Calculated properties

r²SCAN run on Sn0.39Ga0.22Zn0.22Al0.17O1.585 glass (remark: a learned potential made the glass) finished: static dielectric constant = 12.6
r²SCAN run on Hf0.59Nb0.26Ge0.15O2.13 glass (remark: a learned potential made the glass) finished: static dielectric constant = 18.9